Calculated properties

hexagonal elpasolite Cs₂NaGaF₆, T = 300 K | r²SCAN | median mean free path of heat-carrying phonons: 17 nm | median group velocity vg of the heat carriers: 1.9 km/s | median τ of heat-carrying phonons: 8.4 ps